Calculated properties

* YCuTe₂ (yttrium copper telluride) (P3m1): HSE06 net magnetization 0.0 μB/atom
* BaPd₂Ge₂ (barium palladium germanide) (I4/mmm): r²SCAN net magnetization 0.0 μB/atom
* Cu3Co2ScO6 (P63/mcm): r²SCAN+U net magnetization 0.0 μB/atom
* pyrochlore yttrium hafnate (Fd-3m): r²SCAN net magnetization 0.0 μB/atom
* AlSI (P213): r²SCAN net magnetization 0.0 μB/atom
* W2Si3As3SeS3 (R3): r²SCAN+D4 net magnetization 0.0 μB/atom
* Sc₃TaN₄ (scandium tantalum nitride) (P3m1): r²SCAN net magnetization 0.0 μB/atom
* CaMo₂O₄ (calcium molybdenum oxide) (Pnma): r²SCAN+U net magnetization 0.0 μB/atom
* BaTaNbO6 (P3): r²SCANh net magnetization 0.0 μB/atom
* Cs4GaAlSb2Te2 (C2): r²SCAN net magnetization 0.0 μB/atom
* Ag₂BeSnS₄ (silver beryllium tin sulfide) (I-4): r²SCAN net magnetization 0.0 μB/atom
* Be2SiP2Se (I-4m2): r²SCAN net magnetization 0.0 μB/atom
* K-Hg compound KHg₂ (Imma): r²SCAN net magnetization 0.0 μB/atom
* LiDy2Si2 (P4/mbm): GGA-PBEsol (remark: 4f moments left out) net magnetization 0.0 μB/atom
* (ClF₂)(PF₆) (C2/c): r²SCAN+rVV10 net magnetization 0.0 μB/atom
* Y-Mg-Co compound YMgCo₄ (F-43m): r²SCAN net magnetization 0.9 μB/atom
* Na₂PdH₄ (sodium palladium hydride) (Cmce): r²SCAN+rVV10 net magnetization 0.0 μB/atom
* LiBe₂NOF₆ (P3₁21): r²SCAN+D3 net magnetization 0.0 μB/atom
* lithium peroxide (Li₂O₂) (P-6): r²SCAN net magnetization 0.0 μB/atom
* Zn-Ga compound ZnGa₃ (Cm): r²SCAN net magnetization 0.0 μB/atom
* SrIn₂AsP (P-3m1): r²SCAN+rVV10 net magnetization 0.0 μB/atom
* Sc₆AsSe₅ (C2/m): r²SCAN net magnetization 0.0 μB/atom
* Al₂GeO₅ (I4₁/amd): HSE06 net magnetization 0.0 μB/atom
* HgCdTe2 (P-4m2): r²SCAN+rVV10 net magnetization 0.0 μB/atom